SnGeSi2 (I-42d) by r2SCAN -> germanium 4p occupation number per atom 2.8, normalized first moment of the occupied Ge 4p projected density of states about the VBM -3.91 eV, silicon 3p occupation number per atom 2.8, normalized first moment of the occupied Si 3p projected density of states about the VBM -3.47 eV
Sc3Pd2Ga3 (P-62m) by r2SCAN -> gallium 4p occupation number per atom 2.4, E_F-referenced center of mass of the occupied Ga 4p partial DOS -2.62 eV
UBa2KSe5 (Immm) by r²SCAN+rVV10 -> potassium 3p occupation number per atom 6.0, normalized first moment of the occupied K 3p projected density of states about the VBM -14.06 eV, barium 5p occupation number per atom 6.0, normalized first moment of the occupied Ba 5p projected density of states about the VBM -12.78 eV, uranium 6d occupation number per atom 2.8, uranium 5f occupation number per atom 2.9
NbCo2Sr3O9 (C2) by r²SCAN+U -> cobalt 3d occupation number per atom 6.8, normalized first moment of the occupied Co 3d projected density of states about the VBM -4.89 eV, niobium 4d occupation number per atom 2.6, normalized first moment of the occupied Nb 4d projected density of states about the VBM -4.17 eV, oxygen 2p occupation number per atom 5.1, normalized first moment of the occupied O 2p projected density of states about the VBM -2.58 eV
Zr3Se2 (I4/mmm) by r²SCAN+rVV10 -> zirconium 4d occupation number per atom 3.1, E_F-referenced center of mass of the occupied Zr 4d partial DOS -1.94 eV, selenium 4p occupation number per atom 4.5, E_F-referenced center of mass of the occupied Se 4p partial DOS -4.46 eV
Ru2La2Ca3 (C2/m) by r2SCAN -> lanthanum 5d occupation number per atom 2.4, E_F-referenced center of mass of the occupied La 5d partial DOS -1.71 eV, lanthanum 4f occupation number per atom 0.3, E_F-referenced center of mass of the occupied La 4f partial DOS -1.49 eV, ruthenium 4d occupation number per atom 7.7, E_F-referenced center of mass of the occupied Ru 4d partial DOS -1.66 eV
RhLaP (P2_13) by r2SCAN -> phosphorus 3p occupation number per atom 3.5, E_F-referenced center of mass of the occupied P 3p partial DOS -3.98 eV
Gd2Ta2O7Cl2 (C2/m) by r2SCAN -> gadolinium 5d occupation number per atom 1.2, normalized first moment of the occupied Gd 5d projected density of states about the VBM -2.38 eV, gadolinium 4f occupation number per atom 7.1, normalized first moment of the occupied Gd 4f projected density of states about the VBM -2.57 eV, tantalum 5d occupation number per atom 2.3, normalized first moment of the occupied Ta 5d projected density of states about the VBM -3.77 eV
UCs2SeBr5 (I4mm) by r²SCAN+U -> cesium 5p occupation number per atom 6.0, normalized first moment of the occupied Cs 5p projected density of states about the VBM -7.40 eV, uranium 6d occupation number per atom 2.6, uranium 5f occupation number per atom 2.8, normalized first moment of the occupied U 5f projected density of states about the VBM -1.02 eV, selenium 4p occupation number per atom 4.4
CuIr5La8 (I-4) by r2SCAN -> copper 3d occupation number per atom 9.7, E_F-referenced center of mass of the occupied Cu 3d partial DOS -3.35 eV
GaFe6La12 (Im-3) by r2SCAN -> gallium 4s occupation number per atom 1.3, E_F-referenced center of mass of the occupied Ga 4s partial DOS -5.76 eV, gallium 4p occupation number per atom 2.3, E_F-referenced center of mass of the occupied Ga 4p partial DOS -1.16 eV
Ti4C3P (R-3m) by r2SCAN -> titanium 3d occupation number per atom 2.8, carbon 2p occupation number per atom 3.4, E_F-referenced center of mass of the occupied C 2p partial DOS -3.40 eV, phosphorus 3p occupation number per atom 3.8, E_F-referenced center of mass of the occupied P 3p partial DOS -3.72 eV
AmTh4O10 (I4/mmm) by r2SCAN -> americium 5f occupation number per atom 5.9, E_F-referenced center of mass of the occupied Am 5f partial DOS -1.31 eV, oxygen 2p occupation number per atom 4.7, E_F-referenced center of mass of the occupied O 2p partial DOS -2.59 eV
Sc4BaSi5O17 (P2_1/m) by r2SCAN -> barium 5p occupation number per atom 5.9, normalized first moment of the occupied Ba 5p projected density of states about the VBM -10.04 eV, scandium 3d occupation number per atom 1.1, normalized first moment of the occupied Sc 3d projected density of states about the VBM -2.72 eV, silicon 3p occupation number per atom 0.9, normalized first moment of the occupied Si 3p projected density of states about the VBM -4.05 eV
BiY3Tl4Te8 (R-3m) by r²SCAN+rVV10 -> bismuth 6p occupation number per atom 2.5, tellurium 5s occupation number per atom 1.7, normalized first moment of the occupied Te 5s projected density of states about the VBM -11.20 eV, tellurium 5p occupation number per atom 4.5, normalized first moment of the occupied Te 5p projected density of states about the VBM -2.65 eV
InPd8Ge2 (C2/m) by r2SCAN -> palladium 4d occupation number per atom 9.3, E_F-referenced center of mass of the occupied Pd 4d partial DOS -2.87 eV, indium 5s occupation number per atom 1.2, E_F-referenced center of mass of the occupied In 5s partial DOS -6.18 eV, indium 5p occupation number per atom 2.0, E_F-referenced center of mass of the occupied In 5p partial DOS -3.41 eV
TaCaKS4 (P2_1/m) by r²SCAN+rVV10 -> potassium 3p occupation number per atom 6.0, normalized first moment of the occupied K 3p projected density of states about the VBM -12.70 eV, tantalum 5d occupation number per atom 3.7, sulfur 3p occupation number per atom 4.8, normalized first moment of the occupied S 3p projected density of states about the VBM -1.73 eV
Cr2Sc5C7 (Cmmm) by r2SCAN -> scandium 3d occupation number per atom 1.8, E_F-referenced center of mass of the occupied Sc 3d partial DOS -2.72 eV, chromium 3d occupation number per atom 5.0, E_F-referenced center of mass of the occupied Cr 3d partial DOS -2.37 eV, carbon 2p occupation number per atom 3.3, E_F-referenced center of mass of the occupied C 2p partial DOS -3.70 eV
Ir2Ba5O9 (P321) by r2SCAN -> barium 5p occupation number per atom 5.9, normalized first moment of the occupied Ba 5p projected density of states about the VBM -12.25 eV, iridium 5d occupation number per atom 6.7, normalized first moment of the occupied Ir 5d projected density of states about the VBM -3.64 eV, oxygen 2p occupation number per atom 5.1, normalized first moment of the occupied O 2p projected density of states about the VBM -3.29 eV
SnPdGe (F-43m) by r2SCAN -> germanium 4s occupation number per atom 1.6, E_F-referenced center of mass of the occupied Ge 4s partial DOS -8.31 eV, germanium 4p occupation number per atom 2.6, E_F-referenced center of mass of the occupied Ge 4p partial DOS -3.57 eV
C18H16O5S (P-1) by r²SCAN+rVV10 -> carbon 2p occupation number per atom 2.7, normalized first moment of the occupied C 2p projected density of states about the VBM -5.23 eV, hydrogen 1s occupation number per atom 0.7, normalized first moment of the occupied H 1s projected density of states about the VBM -5.67 eV, oxygen 2p occupation number per atom 4.5, normalized first moment of the occupied O 2p projected density of states about the VBM -3.82 eV
Fe2Y6Sb (Immm) by r2SCAN -> antimony 5p occupation number per atom 3.8, E_F-referenced center of mass of the occupied Sb 5p partial DOS -3.26 eV
CuLaSi (P6_3/mmc) by r2SCAN -> silicon 3p occupation number per atom 3.3, E_F-referenced center of mass of the occupied Si 3p partial DOS -2.12 eV
Ga4AgPd3Y2 (P-4m2) by r2SCAN -> gallium 4s occupation number per atom 1.2, E_F-referenced center of mass of the occupied Ga 4s partial DOS -6.75 eV, gallium 4p occupation number per atom 2.3, E_F-referenced center of mass of the occupied Ga 4p partial DOS -2.88 eV
ZrTiPd2Sn2 (Pm) by r2SCAN -> zirconium 4d occupation number per atom 2.9, normalized first moment of the occupied Zr 4d projected density of states about the VBM -2.11 eV, titanium 3d occupation number per atom 2.7, normalized first moment of the occupied Ti 3d projected density of states about the VBM -1.51 eV, palladium 4d occupation number per atom 9.2, normalized first moment of the occupied Pd 4d projected density of states about the VBM -3.94 eV
Pd9Fe2Sb (P4/mmm) by r2SCAN -> antimony 5p occupation number per atom 3.1, E_F-referenced center of mass of the occupied Sb 5p partial DOS -4.88 eV
PdRhLaGe2 (P4/nmm) by r2SCAN -> lanthanum 5d occupation number per atom 2.1, E_F-referenced center of mass of the occupied La 5d partial DOS -2.71 eV, lanthanum 4f occupation number per atom 0.2, E_F-referenced center of mass of the occupied La 4f partial DOS -2.05 eV, rhodium 4d occupation number per atom 8.3, E_F-referenced center of mass of the occupied Rh 4d partial DOS -2.91 eV
KRbSiTe2S (C2/m) by r²SCAN+rVV10 -> rubidium 4p occupation number per atom 6.0, normalized first moment of the occupied Rb 4p projected density of states about the VBM -10.82 eV, potassium 3p occupation number per atom 6.0, normalized first moment of the occupied K 3p projected density of states about the VBM -13.64 eV, silicon 3p occupation number per atom 2.3, tellurium 5s occupation number per atom 1.8
InSr11Sb9 (Iba2) by r²SCAN+rVV10 -> indium 5s occupation number per atom 1.2, normalized first moment of the occupied In 5s projected density of states about the VBM -5.96 eV, indium 5p occupation number per atom 2.1, antimony 5s occupation number per atom 1.8, normalized first moment of the occupied Sb 5s projected density of states about the VBM -8.45 eV, antimony 5p occupation number per atom 4.6
Ga2Au3Ca2 (Cmcm) by r2SCAN -> gold 5d occupation number per atom 9.7, E_F-referenced center of mass of the occupied Au 5d partial DOS -5.06 eV, gallium 4s occupation number per atom 1.4, E_F-referenced center of mass of the occupied Ga 4s partial DOS -6.41 eV, gallium 4p occupation number per atom 2.5, E_F-referenced center of mass of the occupied Ga 4p partial DOS -3.31 eV
AuLaSr (Cmcm) by r2SCAN -> lanthanum 5d occupation number per atom 2.6, E_F-referenced center of mass of the occupied La 5d partial DOS -0.98 eV, lanthanum 4f occupation number per atom 0.1, E_F-referenced center of mass of the occupied La 4f partial DOS -1.28 eV, gold 5d occupation number per atom 9.7, E_F-referenced center of mass of the occupied Au 5d partial DOS -4.55 eV
MnCs2SiO4 (Cmc2_1) by r²SCAN+U -> oxygen 2p occupation number per atom 5.3, normalized first moment of the occupied O 2p projected density of states about the VBM -3.01 eV